Computed values

Gd(La) in A-La2O3 was studied in HSE06 (remark: the carriers may be the host's own), where its emission FWHM at room temperature for hole capture in charge state -1 equals 0.58 eV.

The reaction MoF6 → MoF5* + F* at a full inhibitor layer of ethanol (bound by EtOH + OH* → C2H5O* + H2O; 5.4 per nm²) on amorphous Al2O3 with 7.2 OH per nm² (1.11 nm² cell, gas at 10 Pa) was studied in transition-state theory on r²SCAN+rVV10 (remark: not checked against measurements; one patch of a glass that a learned potential made; the product can fall back, so it assumes a further step that takes 1 s; the slab has a lower form; with estimated vibrations), where its log10 of the net turnover frequency in s⁻¹ at 250 °C, neglecting competing reactions equals -12.1, its log10 of the net turnover frequency in s⁻¹ at 400 °C, neglecting competing reactions equals -12.3 and its log10 of the net turnover frequency in s⁻¹ at 550 °C, neglecting competing reactions equals -12.3.

Within PBEsol, Pd6/Cu(100) (adsorbed without reacting with the surface) (remark: the same calculation in r2SCAN+rVV10 missed its lab check; a larger cell may hold a lower, longer shape) is found to have an energy of the heaped or upright form less the flat-lying form of 1.04 eV.

Co(CH3NC(CH3)NCH2) adsorbed on Al/Co-terminated CoAl(110) was studied in rev-vdW-DF2 (remark: the program warned about an electronic state), where its d_min(Co_ads-Co_surf) equals 2.20 angstrom, its d_min(Co–Al), adsorbate Co to surface Al equals 2.39 angstrom, its d_min(C–Co), adsorbate C to surface Co equals 2.03 angstrom, its d_min(C–Al), adsorbate C to surface Al equals 2.48 angstrom, its d_min(H–Co), adsorbate H to surface Co equals 1.65 angstrom and its d_min(N–Al), adsorbate N to surface Al equals 2.04 angstrom.

Within HSE06, interstitial H near the interface of pseudomorphic Si0.75Ge0.25 on Si(001) (4.1 Å into the Si0.75Ge0.25 from interface 1, bonded to 1 Ge + 1 Si at charge +1, bonded to 1 Si at charge -1) (remark: one site in one model) is found to have a net spin moment of the cell at charge 0 of 1 Bohr magnetons, a nearest-neighbour distance of the H atom (H–Si), q = 0 of 1.629 angstrom, an intrinsic atomic orbital (IAO) partial charge of H in charge state 0 of -0.11 e and a largest Hirshfeld atomic magnetic moment, on Si, in charge state 0 of 0.18 Bohr magnetons.

CH3NHCHCH2 adsorbed on the Co/Si-terminated CoSi(100) surface was studied in rev-vdW-DF2 (remark: this method missed its lab check on binding energies), where its Gibbs adsorption energy within the harmonic approximation at 200 °C and 10 Pa equals -0.37 eV, its Gibbs adsorption energy within the harmonic approximation at 300 °C and 10 Pa equals -0.08 eV and its Gibbs adsorption energy within the harmonic approximation at 400 °C and 10 Pa equals 0.21 eV.

A C atom (in C6H6N; bonded to H and 2 C; one of 5 alike) of the adsorbed product of the step OH* + aniline → NHPh* + H2O on (-111)-oriented monoclinic HfO2 after surface hydroxylation (2.3 × 10¹⁴ terminal and 2.3 × 10¹⁴ bridging OH groups/cm²) (surface coverage 0.76 nm⁻²) was studied in HSE06 ΔSCF on r²SCAN+rVV10 geometries (remark: its lab check passed, but had no case like this; the product may have lower forms), where its C 1s core-level binding energy (CLBE, from the surface's pre-adsorption vacuum level, aligned to one measured peak) equals 289.29 eV.

Within DD-PBE0, nitrogen substituting for oxygen in amorphous gallium zinc oxide with Ga:Zn = 5:1 (site: O, original bonds: O–Ga 1.83 Å, O–Ga 1.86 Å, O–Ga 1.93 Å) (remark: a learned potential made the glass; not checked against measurements, and a related check on crystals missed; a single hole may be bound too weakly; one site in one model; includes a lasting rearrangement of the glass) is found to have a charge-state transition level (0/1-) under the CBM of 1.84 eV and a charge-state transition level (0/1-) referenced to the VBM of 2.85 eV.

Within RPBE//rev-vdW-DF2, the reaction TaCp(CO)4(g) + 2/3 Si3H8(g) → TaSi2(s) + 5/2 C2H4(g) + 4 CO(g) + 1/6 H2(g) (remark: this method missed its lab check, putting depositions too far uphill) is found to have a reaction energy from total electronic energies of 1.45 eV, a ΔG at 200 °C with each gas at 1 bar of -1.88 eV, a ΔG at 300 °C with each gas at 1 bar of -2.58 eV and a ΔG at 400 °C with each gas at 1 bar of -3.26 eV.

P(N) in beta-N4Si3 (charge 0, C1 but nearly Cs symmetry, atom: the defect's P, with 3 Si as neighbours) was studied in RPBE at r²SCAN's lattice, where its highest local vibrational mode (LVM) frequency with only this atom allowed to move equals 548 1/cm.

Within HSE06, an O vacancy (charge +1; the missing O was bonded to 5 Zn; nearest metals Zn at 2.2 Å, Zn at 2.2 Å, Zn at 2.3 Å, Zn at 2.4 Å and Zn at 2.7 Å) in Ga-Zn-O in the amorphous phase (Ga:Zn at. ratio 1:5) (remark: not checked against measurements; a learned potential made the glass; it may ionize in a larger cell) is found to have a ΔE vs. the mean of the q+1 and q−1 charge states (state q never stable if ΔE > 0) of 0.34 eV.

lithium platinum antimonide (Li2PtSb) [F-43m] was studied in PBEsol + Boltzmann transport with electron-phonon scattering (remark: the same calculation in r2SCAN missed its lab check), where its resistivity due to electron-phonon scattering at 295 K equals 16.0 μΩ·cm and its EMFP at 295 K (ρλ product / phonon-limited resistivity) equals 7.17 nm.

P substituting for Si at the coincidence interface of Si-terminated CoSi2(111) with two sheets of graphene (one solute in every 1.10 nm², 3:7 surface cells coincident, 10.9° twist, graphene lattice strained by 0.1% and 0.1%) was studied in rev-vdW-DF2 (remark: the same calculation in r2SCAN missed its lab check; an idealized interface, with no sites tried inside the graphene), where its Rice-Wang strengthening energy per solute atom (positive = strengthening, negative = embrittling), solute remaining on the CoSi2 surface equals 0.01 eV.

A Ga atom (bonded to 4 O at 1.81 to 1.89 Å) (the higher in coupling of 2 such) in amorphous InGaZnO4 of low density (5.24 g/cm³) (defect-free, quenched sample 2) was studied in r²SCAN with semicore states (remark: such values missed their lab check; a learned potential made the glass), where its C_Q(⁷¹Ga) equals 16.8 MHz.

An O atom (bonded to 3 In and 1 Ga at 1.87 to 2.41 Å) in amorphous indium gallium zinc oxide with an atomic ratio of In:Ga:Zn = 2:2:1 (defect-free quenched configuration #8) was studied in HSE06 on r²SCAN geometries (remark: such values missed their lab check; a learned potential made the glass), where its nuclear quadrupole coupling constant C_Q of ¹⁷O equals 2.60 MHz.

Within rev-vdW-DF2, one Nb atom on defect-free freestanding single-layer 1H-TaS2 (at the top of the penetration barrier) is found to have a vertical distance from the sheet midplane of 0.71 angstrom, a net Bader charge of Nb of 1.31 e, a Nb magnetic moment (Hirshfeld) of 0.00 Bohr magnetons, a total magnetic moment of 0 Bohr magnetons, a shortest Nb-S distance of 2.33 angstrom and a shortest Nb-Ta distance of 2.68 angstrom.

Within ωB97M-V//ωB97X-D3(BJ), gaseous MoO(NH2)2 (name: diamidooxomolybdenum) (remark: a ground state's spin is unsure) is found to have a ground-state 2S + 1 value of 1.

Within PBEsol on r²SCAN+rVV10 geometries, a free-standing (100) slab of nonpolar orthorhombic (Pbcn) Hf0.5Zr0.5O2 with 6 cation layers (Miller indices referred to a 4.9 × 5.7 × 5.2 Å cell, alternating Hf and Zr planes, clean surface) (remark: not checked against measurements) is found to have a surface formation energy (mean of both faces) of 1.86 J/m^2, a ΔE vs. bulk monoclinic (P21/c) of 719.6 meV per cation, a relative energy of the parent bulk polymorph, referenced to bulk monoclinic P21/c of 146.2 meV per cation and an absolute difference in E_vac between the top and bottom surfaces of 0.00 eV.

The reaction SiH4(g) → SiH3* + H* (dissociative adsorption; SiH3 goes to the P atom and H to the Ga atom) at two bonded surface atoms (bare Ga and bare P) on bare GaP (110) surface (1.25 nm² surface cell) was studied in transition-state theory on RPBE//r²SCAN+rVV10 (remark: r2SCAN+rVV10 missed its lab check on barriers), where its log10 reaction rate (s⁻¹ per free site, from the gas, 1 Torr, 400 °C) equals -8.4, its log10 reaction rate (s⁻¹ per free site, from the gas, 1 Torr, 550 °C) equals -6.4 and its log10 reaction rate (s⁻¹ per free site, from the gas, 1 Torr, 700 °C) equals -5.0.

Bis(ethylcyclopentadienyl)ruthenium adsorbed on a full inhibitor layer of butanethiol (bound by BuSH + OH* → C4H9S* + H2O; 3.0 per nm²), less one molecule per cell, on hydroxylated monoclinic ZrO2(-111), with 4.5 bridging OH per nm² (1.33 nm² cell, gas at 10 Pa) was studied in transition-state theory on rev-vdW-DF2//r²SCAN+rVV10 (remark: not checked against measurements; with estimated vibrations), where its lg θ_eq for molecular adsorption at 250 °C, with no reactions considered equals -5.9.

W vacancy migration in tungsten nitride (W2N) [I41/amd] (matrix self-diffusion) was studied in optB86b-vdW on r²SCAN geometries (remark: not checked against measurements; may be off by 1 eV or more, as the host rearranges round the W vacancy; the host's order may not be its lowest; two searches gave different forms of the vacancy; activation energies built on it missed their lab check), where its 3D migration barrier equals 5.35 eV.

the gas-phase dissociative electron attachment e⁻ + Sn(OMe)2 → Sn(OMe)⁻ + OCH3 was studied in B2GP-PLYP-D3(BJ)//ωB97X-D3(BJ) (remark: not checked against measurements), where its 0 K thermochemical threshold energy equals 2.70 eV.

the gas-phase reaction BH2OCH(CH2N(CH3)2)(CH3) → CH3N(CH3)CH2CHCH2 + BH2OH was studied in r²SCAN+rVV10//PBE0-D3(BJ) (remark: the same calculation in ωB97M-V missed its lab check on main-group barriers), where its enthalpy of activation at 298 K for a single step equals 244.6 kJ mol⁻¹.

O vacancy in amorphous In–Ga–O with a cation ratio In:Ga of 2:1 (model 7 (180 atoms/cell)) was studied in HSE06 (relaxed in HSE06) + transition-state theory with r²SCAN prefactors (remark: a learned potential made the glass; not checked against measurements; corrected for the glass's own relaxation), where its log D (base 10, D in cm²/s) for the +2 charge state at 100 °C equals -18.7, its log D (base 10, D in cm²/s) for the +2 charge state at 200 °C equals -15.1, its log D (base 10, D in cm²/s) for the +2 charge state at 300 °C equals -12.7 and its log D (base 10, D in cm²/s) for the +2 charge state at 400 °C equals -11.0.

Within rev-vdW-DF2//r²SCAN+rVV10, the reaction Ru(EtCp)2 → C14H17Ru* + H* (by C-H scission; Ru(EtCp)2 = bis(ethylcyclopentadienyl)ruthenium) at a full inhibitor layer of methanesulfonic acid (bound by MeSO3H → CH3SO3* + ½ H2; 5.7 per nm²) on bare Ru(0001) slab (1.57 nm² surface unit cell) (remark: not checked against measurements; an inhibitor lifts off the surface, over an unknown barrier; includes a rearrangement of the surface; the inhibitors move aside, over an unknown barrier) is found to have a transition-state level, with the zero of energy at the separated reactants of 1.36 eV, an E_TS − E_IS, with the adsorbed state as initial state (IS) of 2.04 eV and a transition-state energy difference between the inhibited and uninhibited surfaces (inhibited − uninhibited, each at its best site) of 3.19 eV.

MoO2Cl2 adsorbed on a full inhibitor layer of trimethoxy(phenyl)silane (bound by SiPh(OMe)3 → SiC9H13O3* + ½ H2; 1.3 per nm²), less one molecule per cell, on bare Mo(110) slab (surface cell area 1.54 nm², p = 10 Pa) was studied in transition-state theory on optB88-vdW//r²SCAN+rVV10 (remark: not checked against measurements; with estimated vibrations), where its lg θ_eq for molecular adsorption at 400 °C, with no reactions considered equals 0.0.

the gas-phase reaction MoHF5 → MoF4 + HF was studied in transition-state theory on r²SCAN-D4//PBE0-D3(BJ) (remark: not checked against measurements; the products need a change of spin), where its log10 of the HPL rate constant k∞ in s⁻¹ at 200 °C equals 3.7, its log10 of the HPL rate constant k∞ in s⁻¹ at 300 °C equals 5.5 and its log10 of the HPL rate constant k∞ in s⁻¹ at 400 °C equals 6.7.

Within LAK ΔSCF on r²SCAN geometries, a Zn atom (neighbours O at 1.95, 2.01, 2.07 and 2.13 Å; nearest metal Zn at 3.26 Å) in In-Zn-O in the amorphous phase (In:Zn at. ratio 5:1) (defect-free quenched configuration #1) (remark: not checked against measurements; a learned potential made the glass) is found to have a Zn 2p chemical shift in binding energy, referenced to the average of all Zn sites in the defect-free film of 0.22 eV.

Within ωB97M-V//ωB97X-D3(BJ), the gas-phase dissociation ZrCl4(C2H4)⁺ (in loosely held pieces) → ZrCl4 + C2H4⁺ (remark: not checked against measurements; DFT may falsely share the charge between the ion's pieces) is found to have an energy change on dissociation at 0 K of 0.70 eV.

The reaction Ru(acac)2(CO)2 → C12H13O6Ru* + H* (by C-H scission; Ru(acac)2(CO)2 = bis(acetylacetonato)dicarbonylruthenium) on bare C54-TiSi2(001) (1.57 nm² cell) was studied in rev-vdW-DF2//r²SCAN+rVV10 (remark: not checked against measurements; the slab has a lower form), where its energy of the adsorbed products relative to the separated reactants equals -2.61 eV.

An In atom (bonded to 5 O; 3.70 Å from the defect) at an O vacancy (charge 0; the missing O was bonded to 2 In and 1 Ga; nearest metals In at 1.7 Å, In at 1.9 Å, Ga at 2.3 Å, In at 3.3 Å and In at 3.7 Å) in amorphous In-Ga-Zn oxide (In:Ga:Zn = 3:1:2) was studied in r²SCAN (remark: such values missed their lab check, which had only other elements; a learned potential made the glass; it may ionize in a larger cell), where its ¹¹⁵In NMR quadrupolar coupling parameter C_Q equals -193 MHz and its asymmetry parameter of the nuclear quadrupole interaction equals 0.21.

the (102)[010] STGB in β-Sn was studied in r²SCAN (remark: not checked against measurements), where its ideal work of cleavage of the bulk crystal on the GB planes equals 0.90 J/m^2.